Relaxed structures from a DFT study of these cases:
- the Cl-O pair (Cl off-centre on a vacant Ir site and O off-centre on a vacant Ir site) in Ir (Fm-3m); 108-site supercell
- Cl off-centre on a vacant Ir site in Ir (Fm-3m); 108-site supercell
- O off-centre on a vacant Ir site in Ir (Fm-3m); 108-site supercell

They can include metastable forms, forms that only their symmetry keeps from distorting, and reference structures, such as a clean host or a free molecule. Many lattices were held, and may come from another functional. Learned potentials proposed many of the starting structures, and made any amorphous part.

A supercell with Cl in place of Ir (1 Cl and 107 Ir atoms), relaxed in r2SCAN:
108
Lattice="0 -11.5579 0 -11.5579 0 0 0 0 -11.5579" pbc="T T T"
Ir -5.779 -9.632 -11.557
Ir 0 -3.853 -11.557
Ir -5.779 -11.557 -9.632
Ir -7.726 -9.632 -9.632
Ir -3.832 -9.632 -9.632
Cl 0 -9.632 -9.632
Ir -9.6 -7.674 -9.632
Ir -5.779 -7.707 -9.632
Ir -1.957 -7.674 -9.632
Ir -7.703 -5.777 -9.632
Ir -3.855 -5.777 -9.632
Ir 0 -5.8 -9.632
Ir -9.633 -3.853 -9.632
Ir -5.779 -3.853 -9.632
Ir -1.925 -3.853 -9.632
Ir -7.703 -1.928 -9.632
Ir -3.855 -1.928 -9.632
Ir 0 -1.906 -9.632
Ir -9.6 -0.031 -9.632
Ir -1.957 -0.031 -9.632
Ir -9.6 -9.632 -7.674
Ir -5.779 -9.632 -7.707
Ir -1.957 -9.632 -7.674
Ir -7.698 -7.702 -7.702
Ir -3.86 -7.702 -7.702
Ir 0 -7.674 -7.674
Ir -9.629 -5.772 -7.702
Ir -5.779 -5.776 -7.703
Ir -1.929 -5.772 -7.702
Ir -7.702 -3.853 -7.703
Ir -3.856 -3.853 -7.703
Ir 0 -3.853 -7.707
Ir -9.629 -1.933 -7.702
Ir -5.779 -1.929 -7.703
Ir -1.929 -1.933 -7.702
Ir -7.698 -0.003 -7.702
Ir -3.86 -0.003 -7.702
Ir 0 -0.031 -7.674
Ir -7.703 -9.632 -5.777
Ir -3.855 -9.632 -5.777
Ir 0 -9.632 -5.8
Ir -9.629 -7.702 -5.772
Ir -5.779 -7.703 -5.776
Ir -1.929 -7.702 -5.772
Ir -7.703 -5.777 -5.777
Ir -3.854 -5.777 -5.777
Ir 0 -5.777 -5.777
Ir -9.63 -3.853 -5.776
Ir -5.779 -3.853 -5.776
Ir -1.928 -3.853 -5.776
Ir -7.703 -1.928 -5.777
Ir -3.854 -1.928 -5.777
Ir 0 -1.928 -5.777
Ir -9.629 -0.003 -5.772
Ir -5.779 -0.002 -5.776
Ir -1.929 -0.003 -5.772
Ir 0 -11.557 -3.853
Ir -9.633 -9.632 -3.853
Ir -5.779 -9.632 -3.853
Ir -1.925 -9.632 -3.853
Ir -7.702 -7.703 -3.853
Ir -3.856 -7.703 -3.853
Ir 0 -7.707 -3.853
Ir -9.63 -5.776 -3.853
Ir -5.779 -5.776 -3.853
Ir -1.928 -5.776 -3.853
Ir -7.703 -3.853 -3.853
Ir -3.855 -3.853 -3.853
Ir 0 -3.853 -3.853
Ir -9.63 -1.929 -3.853
Ir -5.779 -1.929 -3.853
Ir -1.928 -1.929 -3.853
Ir -7.702 -0.002 -3.853
Ir -3.856 -0.002 -3.853
Ir -7.703 -9.632 -1.928
Ir -3.855 -9.632 -1.928
Ir 0 -9.632 -1.906
Ir -9.629 -7.702 -1.933
Ir -5.779 -7.703 -1.929
Ir -1.929 -7.702 -1.933
Ir -7.703 -5.777 -1.928
Ir -3.854 -5.777 -1.928
Ir 0 -5.777 -1.928
Ir -9.63 -3.853 -1.929
Ir -5.779 -3.853 -1.929
Ir -1.928 -3.853 -1.929
Ir -7.703 -1.928 -1.928
Ir -3.854 -1.928 -1.928
Ir 0 -1.928 -1.928
Ir -9.629 -0.003 -1.933
Ir -5.779 -0.002 -1.929
Ir -1.929 -0.003 -1.933
Ir -9.6 -9.632 -0.031
Ir -1.957 -9.632 -0.031
Ir -7.698 -7.702 -0.003
Ir -3.86 -7.702 -0.003
Ir 0 -7.674 -0.031
Ir -9.629 -5.772 -0.003
Ir -5.779 -5.776 -0.002
Ir -1.929 -5.772 -0.003
Ir -7.702 -3.853 -0.002
Ir -3.856 -3.853 -0.002
Ir -9.629 -1.933 -0.003
Ir -5.779 -1.929 -0.002
Ir -1.929 -1.933 -0.003
Ir -7.698 -0.003 -0.003
Ir -3.86 -0.003 -0.003
Ir 0 -0.031 -0.031

A supercell with interstitial Cl (1 Cl and 108 Ir atoms), relaxed in r2SCAN:
109
Lattice="0 -11.5579 0 -11.5579 0 0 0 0 -11.5579" pbc="T T T"
Ir -9.632 -7.705 -9.893
Ir -7.687 -9.65 -9.65
Ir -0.019 -9.65 -9.65
Ir -5.743 -7.705 -9.665
Ir -1.963 -7.705 -9.665
Ir -7.687 -5.76 -9.65
Ir -0.019 -5.76 -9.65
Ir -9.632 -3.816 -9.665
Ir -9.632 -0.036 -9.665
Ir -3.853 -9.644 -9.644
Ir -3.853 -5.766 -9.644
Ir -5.77 -3.844 -9.635
Ir -1.935 -3.844 -9.635
Ir -7.692 -1.926 -9.644
Ir -3.853 -1.926 -9.627
Ir -0.013 -1.926 -9.644
Ir -5.77 -0.009 -9.635
Ir -1.935 -0.009 -9.635
Ir -9.632 -9.893 -7.705
Ir -5.743 -9.665 -7.705
Ir -1.963 -9.665 -7.705
Cl -9.632 -7.705 -7.705
Ir -7.444 -7.705 -7.705
Ir -3.853 -7.705 -7.705
Ir -0.262 -7.705 -7.705
Ir -5.743 -5.746 -7.705
Ir -1.963 -5.746 -7.705
Ir -9.632 -5.517 -7.705
Ir -3.853 -3.851 -7.705
Ir -7.672 -3.816 -7.705
Ir -0.033 -3.816 -7.705
Ir -9.632 -1.926 -7.705
Ir -5.777 -1.926 -7.705
Ir -1.928 -1.926 -7.705
Ir -7.672 -0.036 -7.705
Ir -3.853 -0.002 -7.705
Ir -0.033 -0.036 -7.705
Ir -7.687 -9.65 -5.76
Ir -0.019 -9.65 -5.76
Ir -3.853 -9.644 -5.766
Ir -7.687 -5.76 -5.76
Ir -3.853 -5.766 -5.766
Ir -0.019 -5.76 -5.76
Ir -5.77 -3.844 -5.776
Ir -1.935 -3.844 -5.776
Ir -7.692 -1.926 -5.766
Ir -3.853 -1.926 -5.784
Ir -0.013 -1.926 -5.766
Ir -5.77 -0.009 -5.776
Ir -1.935 -0.009 -5.776
Ir -5.743 -7.705 -5.746
Ir -1.963 -7.705 -5.746
Ir -9.632 -3.816 -5.746
Ir -9.632 -0.036 -5.746
Ir -9.632 -7.705 -5.517
Ir -3.853 -7.705 -3.851
Ir -9.632 -1.926 -3.851
Ir -9.632 -9.665 -3.816
Ir -5.77 -9.635 -3.844
Ir -1.935 -9.635 -3.844
Ir -7.672 -7.705 -3.816
Ir -0.033 -7.705 -3.816
Ir -5.77 -5.776 -3.844
Ir -1.935 -5.776 -3.844
Ir -9.632 -5.746 -3.816
Ir -7.702 -3.844 -3.844
Ir -3.853 -3.849 -3.849
Ir -0.003 -3.844 -3.844
Ir -5.775 -1.926 -3.849
Ir -1.93 -1.926 -3.849
Ir -7.702 -0.009 -3.844
Ir -3.853 -0.004 -3.849
Ir -0.003 -0.009 -3.844
Ir -7.692 -9.644 -1.926
Ir -3.853 -9.627 -1.926
Ir -0.013 -9.644 -1.926
Ir -9.632 -7.705 -1.926
Ir -5.777 -7.705 -1.926
Ir -1.928 -7.705 -1.926
Ir -7.692 -5.766 -1.926
Ir -3.853 -5.784 -1.926
Ir -0.013 -5.766 -1.926
Ir -9.632 -3.851 -1.926
Ir -5.775 -3.849 -1.926
Ir -1.93 -3.849 -1.926
Ir -11.553 -1.926 -1.926
Ir -7.71 -1.926 -1.926
Ir -3.853 -1.926 -1.926
Ir -9.632 -0.002 -1.926
Ir -5.775 -0.004 -1.926
Ir -1.93 -0.004 -1.926
Ir -9.632 -9.665 -0.036
Ir -5.77 -9.635 -0.009
Ir -1.935 -9.635 -0.009
Ir -7.672 -7.705 -0.036
Ir -3.853 -7.705 -0.002
Ir -0.033 -7.705 -0.036
Ir -5.77 -5.776 -0.009
Ir -1.935 -5.776 -0.009
Ir -9.632 -5.746 -0.036
Ir -7.702 -3.844 -0.009
Ir -3.853 -3.849 -0.004
Ir -0.003 -3.844 -0.009
Ir -9.632 -1.926 -0.002
Ir -5.775 -1.926 -0.004
Ir -1.93 -1.926 -0.004
Ir -7.702 -0.009 -0.009
Ir -3.853 -0.004 -0.004
Ir -0.003 -0.009 -0.009

A supercell with Cl in place of Ir and O in place of Ir (1 Cl, 106 Ir and 1 O atoms), relaxed in r2SCAN:
108
Lattice="0 -11.5579 0 -11.5579 0 0 0 0 -11.5579" pbc="T T T"
Ir -1.935 -5.769 -11.553
Ir -7.704 -3.86 -11.554
Ir 0 -3.857 -11.556
Ir -9.62 -1.922 -11.552
Ir -7.688 -11.548 -11.549
Ir -0.092 -0.091 -11.478
Cl -10.939 -9.447 -10.082
Ir -9.601 -11.552 -9.604
Ir -1.928 -11.55 -9.624
Ir -7.693 -9.64 -9.632
Ir -3.833 -9.633 -9.623
Ir -9.559 -7.682 -9.588
Ir -5.78 -7.706 -9.633
Ir -1.949 -7.698 -9.621
Ir -7.702 -5.777 -9.632
Ir -3.858 -5.772 -9.631
Ir -0.011 -5.797 -9.621
Ir -9.633 -3.856 -9.628
Ir -1.929 -3.855 -9.629
Ir -5.764 -3.846 -9.628
Ir -7.711 -1.922 -9.632
Ir -3.854 -1.933 -9.63
Ir -0.01 -1.922 -9.617
Ir -5.778 -0.004 -9.628
Ir -9.589 -9.641 -7.651
Ir -5.774 -9.633 -7.707
Ir -1.914 -9.63 -7.721
Ir -7.687 -7.697 -7.694
Ir -3.85 -7.704 -7.703
Ir -0.016 -7.689 -7.679
Ir -9.632 -5.774 -7.705
Ir -5.777 -5.775 -7.707
Ir -1.926 -5.774 -7.701
Ir -7.7 -3.852 -7.704
Ir -3.854 -3.853 -7.698
Ir -0.003 -3.848 -7.708
Ir -9.637 -1.926 -7.707
Ir -5.775 -1.926 -7.704
Ir -1.929 -1.926 -7.697
Ir -7.688 -0.008 -7.695
Ir -3.841 -0.002 -7.707
Ir -0.009 0 -7.697
Ir -1.925 -11.55 -5.78
Ir -7.69 -9.629 -5.772
Ir -3.873 -9.631 -5.789
Ir -0.003 -9.632 -5.804
Ir -9.626 -7.698 -5.778
Ir -5.773 -7.696 -5.778
Ir -1.932 -7.706 -5.786
Ir -7.7 -5.77 -5.776
Ir -3.853 -5.779 -5.78
Ir -0.001 -5.774 -5.776
Ir -9.628 -3.866 -5.79
Ir -5.776 -3.853 -5.78
Ir -1.928 -3.851 -5.776
Ir -11.549 -1.926 -5.776
Ir -7.704 -1.939 -5.781
Ir -3.849 -1.923 -5.782
Ir -9.628 0 -5.777
Ir -5.772 -0.01 -5.776
Ir -5.768 -9.63 -3.863
Ir -1.939 -9.632 -3.869
Ir -3.855 -7.698 -3.858
Ir -0.003 -7.692 -3.87
Ir -9.634 -5.773 -3.853
Ir -1.928 -5.768 -3.856
Ir -7.702 -3.857 -3.858
Ir -3.852 -3.853 -3.852
Ir -11.553 -3.843 -3.865
Ir -9.628 -1.939 -3.859
Ir -5.772 -1.93 -3.855
Ir -1.928 -1.929 -3.857
Ir -7.685 -0.004 -3.867
Ir -3.851 -0.001 -3.857
Ir -0.001 -0.003 -3.852
Ir -9.619 -9.623 -3.845
Ir -7.703 -7.701 -3.848
Ir -5.778 -5.778 -3.847
Ir -0.072 -9.514 -1.996
Ir -9.503 -0.07 -1.997
Ir -7.692 -9.622 -1.922
Ir -3.866 -9.631 -1.931
Ir -9.618 -7.693 -1.923
Ir -5.787 -7.705 -1.927
Ir -1.949 -7.691 -1.93
Ir -7.703 -5.781 -1.928
Ir -3.856 -5.776 -1.932
Ir 0 -5.776 -1.927
Ir -9.634 -3.858 -1.918
Ir -5.777 -3.852 -1.933
Ir -1.93 -3.85 -1.928
Ir -7.69 -1.946 -1.926
Ir -3.852 -1.93 -1.924
Ir -0.004 -1.935 -1.931
Ir -5.78 -0.002 -1.93
Ir -1.932 -0.006 -1.932
O -10.352 -10.371 -0.749
Ir -5.799 -9.631 0
Ir -1.981 -9.63 -0.017
Ir -7.725 -7.734 -0.004
Ir -3.861 -7.696 -0.002
Ir -0.047 -7.677 -0.034
Ir -9.623 -5.789 -0.004
Ir -5.793 -5.787 0
Ir -3.879 -3.868 -0.007
Ir -5.781 -1.93 0
Ir -1.947 -1.948 -0.003
Ir -3.858 -0.003 0.001

A supercell with Cl in place of Ir and O in place of Ir (1 Cl, 106 Ir and 1 O atoms), relaxed in r2SCAN:
108
Lattice="0 -11.5579 0 -11.5579 0 0 0 0 -11.5579" pbc="T T T"
Ir -5.778 -9.634 -11.556
Ir -5.786 -5.782 -11.555
Ir -7.708 -3.86 -11.555
Ir -0.002 -3.851 -11.556
Ir -7.73 -7.708 -11.528
Ir -9.634 -5.804 -11.528
Cl -11.514 -9.587 -10.267
Ir -7.693 -9.634 -9.637
Ir -3.837 -9.631 -9.617
Ir -5.803 -7.703 -9.63
Ir -1.961 -7.662 -9.613
Ir -7.734 -5.808 -9.63
Ir -3.866 -5.765 -9.637
Ir -0.002 -5.767 -9.637
Ir -9.629 -3.876 -9.63
Ir -5.781 -3.855 -9.632
Ir -1.932 -3.847 -9.628
Ir -7.691 -1.939 -9.637
Ir -3.868 -1.942 -9.63
Ir 0.001 -1.911 -9.617
Ir -9.589 -0.034 -9.613
Ir -5.773 -0.006 -9.628
Ir -1.961 -0.035 -9.606
O -10.289 -8.362 -8.86
Ir -11.553 -11.553 -7.702
Ir -3.848 -11.554 -7.702
Ir -9.534 -9.69 -7.666
Ir -5.778 -9.635 -7.704
Ir -1.922 -9.627 -7.702
Ir -7.689 -7.695 -7.709
Ir -3.858 -7.702 -7.705
Ir -0.059 -7.607 -7.666
Ir -9.621 -5.763 -7.709
Ir -5.784 -5.774 -7.704
Ir -1.936 -5.767 -7.697
Ir -7.701 -3.858 -7.704
Ir -3.857 -3.852 -7.694
Ir -0.003 -3.852 -7.704
Ir -9.629 -1.932 -7.705
Ir -5.778 -1.931 -7.694
Ir -1.923 -1.921 -7.702
Ir -7.693 -0.009 -7.697
Ir -7.695 -9.633 -5.767
Ir -3.852 -9.625 -5.777
Ir -0.004 -9.636 -5.794
Ir -9.619 -7.693 -5.787
Ir -5.78 -7.704 -5.777
Ir -1.932 -7.702 -5.777
Ir -7.704 -5.778 -5.777
Ir -3.856 -5.778 -5.771
Ir -0.002 -5.768 -5.767
Ir -9.63 -3.854 -5.777
Ir -5.779 -3.852 -5.78
Ir -1.931 -3.846 -5.774
Ir -11.552 -1.925 -5.777
Ir -7.704 -1.93 -5.771
Ir -3.851 -1.924 -5.781
Ir -9.628 -0.006 -5.777
Ir -5.772 -0.004 -5.774
Ir -1.925 0.001 -5.783
Ir -9.63 -9.628 -3.858
Ir -5.767 -9.636 -3.859
Ir -1.926 -9.627 -3.863
Ir -11.555 -7.704 -3.858
Ir -7.701 -7.707 -3.85
Ir -9.633 -5.775 -3.85
Ir -5.779 -5.775 -3.851
Ir -1.933 -5.775 -3.853
Ir -7.701 -3.853 -3.851
Ir -3.854 -3.85 -3.853
Ir -0.004 -3.84 -3.859
Ir -5.777 -1.927 -3.853
Ir -1.927 -1.927 -3.854
Ir -11.554 0 -3.863
Ir -7.701 -0.007 -3.853
Ir -3.854 0 -3.854
Ir -3.877 -7.705 -3.84
Ir -9.632 -1.951 -3.84
Ir -0.002 -9.634 -1.957
Ir -1.942 -7.693 -1.952
Ir -9.619 -0.016 -1.952
Ir -5.777 -11.556 -1.932
Ir -7.699 -9.633 -1.929
Ir -3.846 -9.633 -1.925
Ir -9.617 -7.691 -1.926
Ir -5.792 -7.707 -1.916
Ir -7.703 -5.776 -1.923
Ir -3.861 -5.773 -1.932
Ir -0.002 -5.773 -1.929
Ir -9.633 -3.865 -1.916
Ir -5.783 -3.857 -1.925
Ir -1.925 -3.851 -1.932
Ir -7.699 -1.935 -1.932
Ir -3.856 -1.93 -1.929
Ir -0.001 -1.92 -1.925
Ir -1.933 -0.007 -1.948
Ir -9.563 -9.644 -0.053
Ir -0.012 -7.637 -0.053
Ir -1.968 -9.629 -0.028
Ir -3.862 -7.7 -0.004
Ir -1.934 -5.768 -0.004
Ir -3.854 -3.848 -0.007
Ir -9.626 -1.935 -0.004
Ir -5.775 -1.928 -0.007
Ir -1.931 -1.93 -0.002
Ir -11.556 -0.041 -0.028
Ir -7.694 -0.008 -0.004
Ir -3.856 -0.005 -0.002

A supercell with Cl in place of Ir and O in place of Ir (1 Cl, 106 Ir and 1 O atoms), relaxed in r2SCAN:
108
Lattice="0 -11.5579 0 -11.5579 0 0 0 0 -11.5579" pbc="T T T"
Ir -5.783 -5.778 -11.552
Ir -7.704 -3.856 -11.552
Ir -1.925 -1.927 -11.554
Ir -3.854 0.001 -11.554
Ir -2.014 -9.546 -11.528
Ir -11.472 -0.087 -11.528
Cl -11.221 -9.294 -10.079
Ir -5.771 -11.555 -9.629
Ir -7.705 -9.64 -9.614
Ir -3.84 -9.633 -9.619
Ir -9.59 -7.664 -9.577
Ir -5.782 -7.707 -9.623
Ir -1.975 -7.679 -9.603
Ir -7.705 -5.778 -9.636
Ir -3.865 -5.763 -9.632
Ir -0.008 -5.778 -9.614
Ir -9.633 -3.856 -9.623
Ir -5.769 -3.842 -9.636
Ir -1.923 -3.845 -9.629
Ir -7.689 -1.938 -9.632
Ir -3.855 -1.929 -9.634
Ir -0.001 -1.914 -9.619
Ir -9.605 -0.049 -9.603
Ir -1.936 -0.009 -9.618
Ir -3.851 -11.554 -7.709
Ir -0.002 -11.553 -7.703
Ir -9.609 -9.651 -7.663
Ir -5.797 -9.637 -7.683
Ir -1.921 -9.634 -7.703
Ir -7.696 -7.702 -7.694
Ir -3.862 -7.704 -7.7
Ir -0.019 -7.683 -7.663
Ir -9.629 -5.769 -7.694
Ir -5.78 -5.771 -7.704
Ir -1.938 -5.773 -7.705
Ir -7.697 -3.853 -7.704
Ir -0.005 -3.871 -7.683
Ir -3.857 -3.85 -7.702
Ir -9.63 -1.936 -7.7
Ir -5.776 -1.93 -7.702
Ir -1.922 -1.925 -7.709
Ir -7.699 -0.012 -7.705
Ir -7.707 -9.634 -5.76
Ir -3.854 -9.629 -5.782
Ir -0.002 -9.634 -5.779
Ir -9.633 -7.706 -5.771
Ir -5.784 -7.697 -5.784
Ir -1.93 -7.703 -5.777
Ir -7.709 -5.783 -5.772
Ir -3.852 -5.779 -5.777
Ir -0.003 -5.781 -5.76
Ir -9.623 -3.858 -5.784
Ir -5.78 -3.853 -5.779
Ir -1.937 -3.847 -5.775
Ir -11.555 -1.928 -5.782
Ir -7.705 -1.926 -5.777
Ir -3.851 -1.925 -5.785
Ir -9.63 -0.003 -5.777
Ir -5.773 -0.01 -5.775
Ir -1.927 -0.001 -5.783
Ir -11.542 -11.553 -3.867
Ir -5.767 -9.628 -3.872
Ir -1.921 -9.615 -3.867
Ir -3.857 -7.697 -3.856
Ir -5.782 -5.774 -3.856
Ir -1.93 -5.774 -3.856
Ir -7.701 -3.856 -3.856
Ir -3.862 -3.852 -3.853
Ir -11.555 -3.841 -3.872
Ir -9.624 -1.93 -3.856
Ir -5.778 -1.935 -3.853
Ir -1.928 -1.934 -3.86
Ir -7.701 -0.004 -3.856
Ir -3.86 -0.002 -3.86
Ir -9.66 -9.636 -3.831
Ir -7.71 -7.708 -3.847
Ir -0.005 -7.734 -3.831
Ir -9.635 -5.784 -3.847
Ir -1.933 -7.683 -1.952
Ir -9.609 -0.007 -1.952
Ir -1.958 -0.032 -2.032
Ir -5.776 -11.556 -1.933
Ir -7.714 -9.632 -1.939
Ir -3.854 -9.617 -1.947
Ir -9.65 -7.724 -1.943
Ir -5.787 -7.704 -1.928
Ir -7.709 -5.783 -1.929
Ir -3.863 -5.772 -1.929
Ir 0 -5.788 -1.939
Ir -9.63 -3.86 -1.928
Ir -5.793 -3.866 -1.926
Ir -1.925 -3.85 -1.933
Ir -11.544 -1.927 -1.947
Ir -7.698 -1.936 -1.929
Ir -3.852 -1.926 -1.924
O -0.652 -10.283 -1.223
Ir -9.551 -9.676 -0.071
Ir -0.044 -7.625 -0.071
Ir -5.778 -9.632 0
Ir -7.695 -7.701 -0.005
Ir -3.869 -7.691 -0.001
Ir -9.627 -5.769 -0.005
Ir -1.94 -5.761 -0.001
Ir -0.001 -3.852 0
Ir -3.851 -3.846 -0.009
Ir -9.618 -1.943 -0.001
Ir -5.772 -1.925 -0.009
Ir -7.687 -0.013 -0.001

A supercell with Cl in place of Ir and O in place of Ir (1 Cl, 106 Ir and 1 O atoms), relaxed in r2SCAN:
108
Lattice="0 -11.5579 0 -11.5579 0 0 0 0 -11.5579" pbc="T T T"
Ir -5.779 -9.636 -11.555
Ir -3.86 -7.704 -11.555
Ir -1.942 -5.761 -11.556
Ir -0.004 -3.853 -11.555
Ir -9.63 -1.933 -11.555
Ir -7.688 -0.016 -11.556
Cl -11.227 -9.3 -9.973
Ir -5.775 -11.556 -9.629
Ir -7.71 -9.645 -9.623
Ir -3.828 -9.641 -9.625
Ir -9.58 -7.654 -9.604
Ir -5.788 -7.712 -9.641
Ir -1.976 -7.674 -9.609
Ir -7.705 -5.779 -9.639
Ir -3.865 -5.767 -9.631
Ir -0.014 -5.783 -9.623
Ir -9.638 -3.861 -9.641
Ir -5.772 -3.846 -9.637
Ir -1.924 -3.848 -9.629
Ir -7.693 -1.939 -9.631
Ir -3.854 -1.928 -9.63
Ir -0.009 -1.901 -9.625
Ir -9.6 -0.05 -9.609
Ir -1.932 -0.005 -9.623
Ir -3.848 -11.556 -7.705
Ir 0.001 -11.554 -7.703
Ir -9.607 -9.65 -7.664
Ir -5.776 -9.639 -7.701
Ir -1.922 -9.631 -7.703
Ir -7.69 -7.703 -7.702
Ir -3.873 -7.707 -7.719
Ir -0.018 -7.681 -7.664
Ir -9.629 -5.764 -7.702
Ir -5.775 -5.769 -7.707
Ir -1.939 -5.768 -7.7
Ir -0.007 -3.85 -7.701
Ir -7.695 -3.848 -7.707
Ir -3.857 -3.848 -7.701
Ir -9.634 -1.946 -7.719
Ir -5.774 -1.931 -7.701
Ir -1.924 -1.922 -7.705
Ir -7.695 -0.013 -7.7
Ir -1.924 -11.556 -5.781
Ir -7.689 -9.629 -5.781
Ir -3.845 -9.624 -5.778
Ir -0.008 -9.64 -5.804
Ir -9.618 -7.692 -5.771
Ir -5.776 -7.701 -5.784
Ir -1.929 -7.705 -5.78
Ir -11.555 -5.762 -5.781
Ir -7.701 -5.775 -5.776
Ir -3.858 -5.778 -5.781
Ir -9.628 -3.85 -5.784
Ir -5.778 -3.852 -5.773
Ir -1.931 -3.842 -5.776
Ir -11.55 -1.919 -5.778
Ir -7.705 -1.932 -5.781
Ir -3.848 -1.922 -5.78
Ir -9.631 -0.002 -5.78
Ir -5.769 -0.005 -5.776
Ir -9.528 -9.668 -3.891
Ir -5.765 -9.63 -3.866
Ir -1.93 -9.633 -3.856
Ir -0.037 -7.602 -3.891
Ir -5.781 -5.779 -3.855
Ir -1.935 -5.767 -3.855
Ir -7.705 -3.855 -3.855
Ir -3.852 -3.851 -3.858
Ir -11.557 -3.839 -3.866
Ir -5.777 -1.926 -3.858
Ir -1.93 -1.922 -3.85
Ir -7.693 -0.009 -3.855
Ir -3.849 -0.004 -3.85
Ir -0.002 -0.003 -3.856
Ir -7.691 -7.694 -3.843
Ir -3.853 -7.7 -3.848
Ir -9.621 -5.765 -3.843
Ir -9.626 -1.927 -3.848
O -10.3 -8.373 -2.578
Ir -7.684 -9.632 -1.913
Ir -3.862 -9.628 -1.934
Ir -5.804 -7.705 -1.924
Ir -1.928 -7.689 -1.926
Ir -7.731 -5.805 -1.936
Ir -3.863 -5.773 -1.928
Ir 0 -5.758 -1.913
Ir -9.631 -3.878 -1.924
Ir -5.791 -3.865 -1.932
Ir -1.931 -3.848 -1.932
Ir -11.554 -1.936 -1.934
Ir -7.699 -1.936 -1.928
Ir -3.873 -1.947 -1.927
Ir -9.615 -0.002 -1.926
Ir -5.775 -0.005 -1.932
Ir -1.935 -0.009 -1.933
Ir -0.051 -9.683 -1.818
Ir -9.571 -9.672 -0.035
Ir -1.979 -9.651 -0.018
Ir -7.714 -7.701 -0.03
Ir -0.04 -7.645 -0.035
Ir -9.627 -5.787 -0.03
Ir -5.789 -5.782 -0.002
Ir -7.708 -3.863 -0.002
Ir -3.858 -3.85 -0.001
Ir -5.776 -1.932 -0.001
Ir -1.935 -1.931 0.001
Ir -0.02 -0.052 -0.018
Ir -3.857 -0.008 0.001

A supercell with Cl in place of Ir and O in place of Ir (1 Cl, 106 Ir and 1 O atoms), relaxed in r2SCAN:
108
Lattice="0 -11.5579 0 -11.5579 0 0 0 0 -11.5579" pbc="T T T"
Ir -9.633 -9.626 -11.546
Ir -11.553 -7.707 -11.546
O -2.614 -0.688 -10.322
Ir -5.772 -11.547 -9.619
Cl -0.775 -10.407 -9.644
Ir -7.732 -9.622 -9.63
Ir -3.893 -9.581 -9.619
Ir -9.662 -7.735 -9.636
Ir -5.8 -7.69 -9.633
Ir -1.953 -7.658 -9.628
Ir -11.549 -5.805 -9.63
Ir -7.719 -5.793 -9.633
Ir -3.86 -5.766 -9.631
Ir -9.617 -3.874 -9.633
Ir -5.788 -3.862 -9.632
Ir -1.916 -3.846 -9.619
Ir -11.508 -1.967 -9.619
Ir -7.692 -1.933 -9.631
Ir -9.585 -0.027 -9.628
Ir -3.898 -1.972 -9.515
Ir -3.855 -11.545 -7.689
Ir -9.64 -9.631 -7.723
Ir -5.786 -9.625 -7.698
Ir -1.98 -9.597 -7.707
Ir -7.717 -7.704 -7.704
Ir -3.868 -7.691 -7.697
Ir 0 -7.714 -7.723
Ir -9.631 -5.79 -7.704
Ir -5.788 -5.78 -7.699
Ir -1.928 -5.778 -7.696
Ir -11.551 -3.86 -7.698
Ir -7.706 -3.862 -7.699
Ir -3.854 -3.861 -7.692
Ir -9.617 -1.942 -7.697
Ir -5.787 -1.928 -7.692
Ir -1.913 -1.929 -7.689
Ir -11.524 -0.054 -7.707
Ir -7.705 -0.002 -7.696
Ir -11.554 -9.628 -5.806
Ir -7.714 -9.631 -5.776
Ir -3.856 -9.632 -5.776
Ir -9.636 -7.71 -5.784
Ir -5.781 -7.701 -5.771
Ir -1.927 -7.714 -5.787
Ir -7.709 -5.783 -5.779
Ir -3.858 -5.771 -5.773
Ir 0.001 -5.788 -5.776
Ir -9.628 -3.855 -5.771
Ir -5.78 -3.854 -5.771
Ir -1.926 -3.854 -5.772
Ir -7.697 -1.932 -5.773
Ir -3.854 -1.927 -5.777
Ir 0 -1.93 -5.776
Ir -9.64 -0.001 -5.787
Ir -5.78 0 -5.772
Ir -1.93 -0.003 -5.796
Ir -11.553 -11.556 -3.856
Ir -3.845 -11.555 -3.854
Ir -9.636 -9.632 -3.856
Ir -5.796 -9.63 -3.856
Ir -1.924 -9.627 -3.856
Ir -7.708 -7.701 -3.854
Ir -3.861 -7.702 -3.85
Ir -0.001 -7.709 -3.856
Ir -9.627 -5.782 -3.854
Ir -5.778 -5.778 -3.852
Ir -1.933 -5.789 -3.871
Ir -11.556 -3.87 -3.856
Ir -7.704 -3.852 -3.852
Ir -9.628 -1.934 -3.85
Ir -1.924 -1.918 -3.854
Ir -7.715 -0.007 -3.871
Ir -3.849 -3.851 -3.846
Ir -5.777 -1.923 -3.846
Ir -9.625 -11.556 -1.934
Ir -5.78 -11.555 -1.933
Ir -1.92 -11.551 -1.924
Ir -11.547 -9.621 -1.909
Ir -7.714 -9.634 -1.932
Ir -3.854 -9.623 -1.943
Ir -9.629 -7.703 -1.922
Ir -5.787 -7.696 -1.934
Ir -1.924 -7.699 -1.934
Ir -7.706 -5.78 -1.924
Ir -3.848 -5.768 -1.93
Ir -0.003 -5.787 -1.932
Ir -9.622 -3.861 -1.934
Ir -5.777 -3.851 -1.926
Ir -1.923 -3.854 -1.933
Ir -11.549 -1.928 -1.943
Ir -7.694 -1.922 -1.93
Ir -3.851 -1.925 -1.925
Ir -3.907 -11.443 -0.048
Ir -5.796 -9.618 -0.004
Ir -1.96 -9.551 -0.013
Ir -7.709 -7.705 -0.005
Ir -3.87 -7.688 -0.008
Ir -9.632 -5.782 -0.005
Ir -5.78 -5.77 -0.001
Ir -1.929 -5.778 -0.001
Ir -11.544 -3.87 -0.004
Ir -7.696 -3.854 -0.001
Ir -3.853 -3.847 -0.001
Ir -1.812 -1.981 -0.048
Ir -9.614 -1.944 -0.008
Ir -5.773 -1.926 -0.001
Ir -11.478 -0.034 -0.013
Ir -7.704 -0.003 -0.001
